## BeCdSn<sub>2</sub>P<sub>4</sub> in I-4, No. 82
r2SCANh results
theoretical least direct gap: 1.71 eV
theoretical band gap with spin-orbit coupling: 1.65 eV
density: 4.47 g/cm³
energy above competing phases: 29 meV/atom

## alpha-PbSnF<sub>4</sub>
G0W0 with spin-orbit coupling results
theoretical band gap: 5.35 eV
expt.: PbSnF4 (fluorite, Fm-3m): band gap = 3.5 eV (quenched to room temperature)